At the rev-vdW-DF2 level, the reaction N2O* → NO* + N* on Ru(0001) precovered with 1.3 PhEt per nm² (1.59 nm² cell, PhEt: ethylbenzene) (remark: this method missed its lab check on clean surfaces' barriers; the clean surface's value is doubtful; the clean surface's cell may differ in width) shows a ΔEa,app (covered − clean), with gas-phase reference states of -0.15 eV.
At the optB88-vdW//rev-vdW-DF2 level, HCOOH* dissociation to COOH* and H* on the PhEt-covered Mo(110) surface (1.7 PhEt/nm²) (1.75 nm² cell, PhEt: ethylbenzene) (remark: the same calculation in rev-vdW-DF2 missed its lab check on clean surfaces' barriers; the barrier may be too high, as the path starts above the reactants' lowest state; the search may have missed a lower arrangement of the layer; the clean surface's cell may differ in width) shows a ΔEa,app (covered − clean), with gas-phase reference states of 0.00 eV.
According to RPBE//rev-vdW-DF2, the reaction Rh(acac)(cod)* → Rh(cod)* + acac* on Rh(111) precovered with 3.8 NH per nm² (1.57 nm² cell, acac: acetylacetonate, cod: 1,5-cyclooctadiene) (remark: DFT didn't follow the whole path; the clean surface's value is doubtful) has a ΔEa,app (covered − clean), with gas-phase reference states of 1.16 eV.
At the RPBE//rev-vdW-DF2 level, O–O bond breaking (O2* → 2 O*) on Ir(111) at an acac precoverage of 3.1 per nm² (1.61 nm² cell, acac: acetylacetonate) (remark: the layer has a lower arrangement that the search missed; the barrier may be far too high, as the path may not begin at the reactant's lowest pose; counts from the reactant's rearranged layer; the top may be too high, as its layer is in a higher form than the reactant's; the search may have missed a lower arrangement of the layer; the clean surface's cell may differ in width) shows a ΔEa,app (covered − clean), with gas-phase reference states of 0.46 eV.